First-principles data

compound & symmetry & case & theory & remark & result \\
\hline
Ta4N3 & I4/mmm & Y on Ta's site, vacancy-ordered rock-salt structure, the lowest of the inequivalent sites & r2SCAN & not checked against measurements; the ideal crystal is unstable in this method & solution energy (against bulk Y and bulk Ta) -0.80 eV \\
tetragonal SrTiO$_{3}$ & - & substitutional Tc on the Ti site (Tc$_\text{Ti}$), charge 0, spin 3/2, about C1 symmetry, nucleus: O with 1 Ti at 1.90 Å, 1 Tc at 2.00 Å and 2 Sr at 2.67 to 2.72 Å, 2.0 Å from the atom with the most spin & PBEsol on HSE06 geometries & some of the distortion may be the host's own & isotropic ¹⁷O hyperfine coupling a 1.43 MHz; axial ¹⁷O hyperfine coupling b (A∥ = a + 2b) 1.66 MHz; quadrupole coupling eQVzz/h of ¹⁷O -2.07 MHz; net spin on the atom (in its Voronoi cell) 0.083 electrons \\
monoclinic HfO$_{2}$($\bar{1}$11) after fluorination to a coverage of 18.3 F/nm² & - & recoil ejection of HfF from the surface, kick along the outward normal to the group HfF as a whole, which has 4 Hf-O and 4 Hf-F bonds to the surface and whose Hf lies 2.02 Å below the highest atom, 1.31 nm² cell at 0 K, one trajectory after a recoil of 12.42 eV, the departing fragment being the kicked atoms with any ligands that hung on them, less any that have broken away & r²SCAN molecular dynamics & may be off, as the trajectory didn't conserve energy well & force pulling the departing fragment back (at 139.06 fs) 0.46 eV/Å; force pulling the departing fragment back (at 168.37 fs) -0.25 eV/Å; force pulling the departing fragment back (at 198.37 fs) -0.43 eV/Å; force pulling the departing fragment back (at 225.37 fs) 1.76 eV/Å; force pulling the departing fragment back (at 258.37 fs) 1.09 eV/Å; force pulling the departing fragment back (at 292.86 fs) -0.02 eV/Å \\
O vacancy near the interface of monoclinic HfO$_{2}$(001) on amorphous SiO$_{2}$ & - & 6.0 Å into the amorphous SiO2 from interface 1, total charge 0, reaction: Si-Si + HCl → Si-Cl + H-Si & HISS & one path at one site in one model; the reactants have a lower arrangement; not checked against measurements & energy of the initial state relative to the neutral site alone and HCl in the gas 0.42 eV \\
amorphous In-Zn oxide (In:Zn = 1:1) & - & H on metal at interstitial H (charge -1) & r2SCAN & such values missed their lab check, which had only other elements; a learned potential made the glass; some sites may ionize in a larger cell; some sites aren't minima in HSE06; some sites include a lasting rearrangement of the glass; most sites probably have a lower form & size of the quadrupole coupling C_Q of ²H (mean over 29 sites) 0.055 MHz; size of the quadrupole coupling C_Q of ²H (lowest of 29 sites) 0.030 MHz; size of the quadrupole coupling C_Q of ²H (highest of 29 sites) 0.094 MHz; scatter (1σ) of the size of the quadrupole coupling C_Q of ²H (over 29 sites) 0.016 MHz; size of the quadrupole coupling C_Q of ²H (mean over the 4 sites where it's bonded to 1 In) 0.049 MHz; size of the quadrupole coupling C_Q of ²H (mean over the 5 sites where it's bonded to 2 In) 0.053 MHz \\
H-covered InP(001)-2×2 & - & neutral O atom on P's site, one H on each dimer, 1.39 nm² cell & r²SCAN+rVV10 & this method missed its lab check; a structure isn't fully relaxed & segregation energy from the ninth atomic layer to the top atomic layer (a threefold site next to one anion) (negative if favourable) -0.41 eV \\
bare GaN (10$\bar{1}$0) substrate & - & Ge atom (in GeH3; bonded to 3 H, and to N of the surface) of reacted GeH4 (split into GeH3 (on N) and H (on Ga)), coverage 1.01 per nm² & r²SCAN ΔSCF on r²SCAN+rVV10 geometries & its lab check passed, but had no case like this; a 3p hole stands in for the 3d one; other products may be lower & core-level Ge 3d5/2 binding energy (from the vacuum level of the adsorbate-free surface, calibrated to one measured line) 36.03 eV \\
bare TiN (100) substrate & - & N atom (in C6H14N; bonded to 2 C, and to Ti of the surface) of the adsorbed product of the step SiH3* → SiH2* + H* (earlier: SiH3(NiPr2) dissociates at its bond to NiPr2), coverage 0.86 per nm² & r²SCAN ΔSCF on r²SCAN+rVV10 geometries & its lab check passed, but had no case like this; the product may have lower forms & core-level N 1s binding energy (from the Fermi level, calibrated to one measured line) 397.62 eV; core-level N 1s binding-energy shift (relative to the substrate's own line) 0.40 eV; initial-state part of the N 1s shift (relative to the substrate's own line) -0.40 eV; final-state (screening) part of the N 1s shift (relative to the substrate's own line) 0.80 eV \\
Pt$_{2}$Si (platinum silicide) & I4/mmm & (110) face, 16.7 Å slab, relaxed in the 1×1 cell, cut between atomic planes 1.39 Å apart, with Pt outermost on one side and Si on the other, on the side cut with Si outermost, for the Pt atom 1.23 Å below the outermost atom & r2SCAN & - & outward displacement from the bulk site 0.04 Å; lateral displacement from the bulk site 0.00 Å; Bader charge -0.97 e; shortest Pt-Si distance 2.382 Å \\
pre-reactive complex for gas-phase ligand exchange between InH(CH$_{3}$)$_{2}$ and AlH$_{3}$ to form InH$_{2}$(CH$_{3}$) and AlH$_{2}$(CH$_{3}$) & - & singlet & PBE0-D3(BJ)//ωB97X-D3(BJ) & not checked against measurements & enthalpy at 298 K relative to the separated reactants -129.0 kJ/mol \\
CO_S in free-standing monolayer 1T-HfS$_{2}$ & - & - & dielectric-dependent range-separated hybrid r²SCAN & the same atoms are lower as another defect; such values missed their lab check & transition level above valence band (+2/0) 1.47 eV; transition level below conduction band (+2/0) 1.59 eV; transition level relative to the vacuum level (+2/0) -6.03 eV \\
the aqueous half-reaction [VOF2(OH)(H2O)]⁻ + H2O + H⁺ + e⁻ ⇌ [VF2(OH)2(H2O)2]⁻ & - & - & ωB97M-V/C-PCM//B3LYP-D4 with no outer waters & the same calculation in ωB97M-V/SMD missed its lab check & standard reduction potential vs SHE 0.10 V \\
BN & F-43m & interstitial B, net spin 0 μB at charge +3 and 1 μB at charge +2 & HISS & one charge is never the lowest (negative U) & mass-weighted displacement ΔQ between the charge states (+3/+2) 2.37 amu^½ Å; largest displacement of an atom between the charge states (+3/+2) 0.65 Å \\
inward migration of oxygen at the stepped (211) surface of rhodium & - & the most weakly bound atom of an adsorbed layer of 9.9 O atoms/nm² (7 per cell), with the others left on the surface, from its most stable site on the surface to that up to 2.15 Å deep & rev-vdW-DF2 & not checked against measurements; rough, as the saddle is mainly a motion of other atoms; the saddle leads to a state with another adatom moved & zero-point correction to the barrier -0.02 eV; rate prefactor (300 °C) 6.8e+12 s⁻¹ \\
ZnInGaO$_{4}$ (zinc indium gallium oxide) & R3m & substitutional K on the Ga site (K$_\text{Ga}$) & HSE06 & - & displacement of the K atom from the lattice site (charge 0) 0.03 Å \\
the reaction AlH(EtCp)* → Al(EtCp)* + H* on Al-terminated NiAl(100) & - & - & optB88-vdW//rev-vdW-DF2 & this method puts whole depositions too far uphill; an adsorbate's ring lies on the surface, and has nearly left its metal & reaction energy (each species adsorbed separately) 0.01 eV \\